{"formula": "OH-terminated 4H-SiC(0001) (one OH per surface Si atom)", "case": "N atom (in C6H18N3Ti; bonded to 2 C and Ti; one of 3 alike) of the adsorbed product of the step O-H* + Ti(NMe2)4 → O-Ti(NMe2)3* + HNMe2, coverage 1.02 per nm²", "xc": "PBEsol ΔSCF on r2SCAN+rVV10 geometries", "remark": "its lab check passed, but had no case like this; an idealized termination; the product may have lower forms", "core-level N 1s binding energy (from the vacuum level of the adsorbate-free surface, calibrated to one measured line) [eV]": 402.95}
{"formula": "CoSi2 (cobalt disilicide)", "sg": "Fm-3m, cubic", "case": "Bi atom occupying a Si lattice site (Bi_Si)", "xc": "r²SCAN", "Bader charge of Bi [e]": 0.28, "magnetic moment of Bi [μB]": 0, "relaxation volume [Å³]": 14.5, "shortest Bi-Co distance [Å]": 2.45, "shortest Bi-Si distance [Å]": 2.79}
{"formula": "reaction AlCpI* → Al(Cp)* + I* on Al/Cu-terminated η2-CuAl(001) (axes b < c < a)", "xc": "r2SCAN+rVV10//rev-vdW-DF2", "remark": "this method puts whole depositions too far uphill; an adsorbate has partly split", "reaction energy (each species adsorbed separately) [eV]": 0.26}
{"formula": "HfZrO4 (hafnium zirconate)", "sg": "Pc, monoclinic", "case": "Al-W pair (Al_Zr–W_Hf), polar orthorhombic phase, Hf and Zr in alternate (001) planes, charge -2, spin 3/2, about C1 symmetry, nucleus: O with 1 Hf at 2.03 Å and 2 Zr at 2.03 to 2.14 Å, 2.89 Å from the atom with the most spin", "xc": "DD-PBE0 on HSE06 geometries", "remark": "the sign means little, as η is near 1", "quadrupole coupling eQVzz/h of ¹⁷O [MHz]": 0.75}
{"formula": "m-zirconium oxide", "case": "Mn atom occupying a Zr lattice site (Mn_Zr), charge +1, spin 2, about C1 symmetry, nucleus: O with 3 Zr at 2.05 to 2.19 Å, 4.1 Å from the atom with the most spin", "xc": "DD-PBE0 on HSE06 geometries", "isotropic ¹⁷O hyperfine coupling a [MHz]": -1.54, "axial ¹⁷O hyperfine coupling b (A∥ = a + 2b) [MHz]": -1.63, "quadrupole coupling eQVzz/h of ¹⁷O [MHz]": 0.97, "net spin on the atom (in its Voronoi cell) [electrons]": 0.034}
{"formula": "gaseous NbO(OH)(OiPr)2⁺", "case": "doublet, cation of: hydroxodiisopropoxooxoniobium", "xc": "ωB97X-D3(BJ)", "Hirshfeld charge on the Nb atom [e]": 1.04, "Hirshfeld charge on the lone O on the central Nb [e]": -0.37, "Hirshfeld charge on the hydroxo ligand [e]": -0.12, "least positive Hirshfeld charge on one isopropoxo ligand [e]": 0.00, "most positive Hirshfeld charge on one isopropoxo ligand [e]": 0.45, "Hirshfeld spin population on the Nb atom": 0.00}
{"formula": "aqueous-phase scission of the silicon–nitrogen bond in SiF3-N(CH3)SiH3 (a molecular model for SiCN) by the HF2⁻ ion", "case": "3 further explicit waters, etchant at 1 mol/L, an alternative to the lowest path found, associative path", "xc": "PBE0-D3(BJ)/SMD//B3LYP-D4", "remark": "this method missed its lab check; ωB97M-V's Si-N barriers are far below those from measured etch rates", "Gibbs energy barrier at 25 °C (largest rise from the reactants or any minimum reached first) [kJ/mol]": 46.1}
{"formula": "CH3CH2OH adsorbed on Rh(111) precovered with 9.9 F per nm²", "case": "1.01 nm² cell", "xc": "rev-vdW-DF2", "shortest bond from adsorbate O to surface Rh [Å]": 2.06, "C-H bond length within the adsorbate [Å]": 1.10, "C-C bond length within the adsorbate [Å]": 1.51, "C-O bond length within the adsorbate [Å]": 1.47, "O-H bond length within the adsorbate [Å]": 1.01}
{"formula": "quartz (silicon(IV) oxide)", "sg": "P3_221, trigonal", "case": "P-vacancy pair (P_Si–V_Si), in its lowest form at each charge", "xc": "HSE06", "remark": "depends on the cell's size; not checked against measurements", "relaxation volume (charge 0) [Å³]": -20.3}
{"formula": "N DB (neighbors: 2 Ga, 1 Al) with F added, close to the interface between Al2O3 and Al0.25Ga0.75N(0001)", "case": "1.3 Å into the Al0.25Ga0.75N from interface 2, the N face, (000-1), of Al0.25Ga0.75N against Al2O3", "xc": "r²SCAN", "remark": "one site in one model; the site was built around H, so may be tight; a lower structure may be missing; not checked against measurements", "binding energy (positive if bound) relative to a free F atom (charge 0 before and after) [eV]": 2.49, "binding energy (positive if bound) relative to a free F atom (Fermi level at the VBM of Al0.25Ga0.75N) [eV]": 2.49}
{"formula": "amorphous InGaZnO4 with a low mass density of 5.24 g cm⁻³", "case": "Zn atom (with a share of the trapped electrons; neighbours O at 1.92 and 2.05 Å; H at 1.81 Å; nearest metal In at 2.54 Å; 1.25 Å from the defect) at an O vacancy with one H 2.5 Å away (charge -1; as H on metal; the missing O was bonded to 1 In and 2 Zn; the metals nearest to the vacant site are Zn at 1.2 Å, In at 1.9 Å, Zn at 2.8 Å, Ga at 3.1 Å and Ga at 3.4 Å)", "xc": "r²SCAN", "remark": "not checked against measurements; a learned potential made the glass; metals trap two of the electrons, and in HSE06 such forms are almost never as stable as charge +1; without the cell's charged background, about 0.2 eV higher per unit of positive charge; with the core hole its sign may differ", "initial-state Zn 1s binding-energy shift (relative to its element's mean in the defect-free film) [eV]": 1.06, "initial-state Zn 1s binding-energy shift (relative to the same atom without the defect) [eV]": 1.00}
{"formula": "wurtzite GaN", "sg": "P63mc", "case": "Be on Ga's site next to interstitial F, charge -1, spin 1/2, about Cs symmetry, nucleus: N with 4 Ga at 1.92 to 1.97 Å, 2.64 Å from the atom with the most spin", "xc": "r2SCAN on HSE06 geometries", "quadrupole coupling eQVzz/h of ¹⁴N [MHz]": -0.42, "net spin on the atom (in its Voronoi cell) [electrons]": 0.079}